Calculated properties

Compound & Space group & Theory & Result \\
\hline
tau-MnAl & P4/mmm & DFT-r2SCAN & r.m.s. velocity on the Fermi surface 5.04 10⁵ m/s; plasma frequency along the a axis 3.32 eV; Drude plasma frequency for E ∥ b 3.32 eV; ħω_p,c 5.44 eV \\
ReMnIr6 & P-6m2 & DFT-r2SCAN & r.m.s. velocity on the Fermi surface 3.70 10⁵ m/s; plasma frequency along the a axis 4.14 eV; Drude plasma frequency for E ∥ b 4.14 eV; ħω_p,c 4.17 eV \\
LaCuAl3 & I4mm & DFT-r2SCAN & r.m.s. velocity on the Fermi surface 7.02 10⁵ m/s; plasma frequency along the a axis 4.56 eV; Drude plasma frequency for E ∥ b 4.56 eV; ħω_p,c 3.77 eV \\
Mg5MnRh6 & Cmmm & DFT-r2SCAN & r.m.s. velocity on the Fermi surface 4.56 10⁵ m/s; plasma frequency along the a axis 4.26 eV; Drude plasma frequency for E ∥ b 4.14 eV; ħω_p,c 4.15 eV \\
NdNiAl2 & Cmcm & DFT-r2SCAN & r.m.s. velocity on the Fermi surface 4.63 10⁵ m/s; plasma frequency along the a axis 4.37 eV; Drude plasma frequency for E ∥ b 3.69 eV; ħω_p,c 3.02 eV \\
FeAl6 & Cmcm & DFT-r2SCAN & r.m.s. velocity on the Fermi surface 4.17 10⁵ m/s \\
Mg2TiRh3 & P-3m1 & DFT-r2SCAN & r.m.s. velocity on the Fermi surface 6.09 10⁵ m/s; plasma frequency along the a axis 4.90 eV; Drude plasma frequency for E ∥ b 4.90 eV; ħω_p,c 4.52 eV \\
Ir3Si & I4/mcm & DFT-r2SCAN & r.m.s. velocity on the Fermi surface 2.33 10⁵ m/s; plasma frequency along the a axis 2.42 eV; Drude plasma frequency for E ∥ b 2.42 eV; ħω_p,c 2.80 eV \\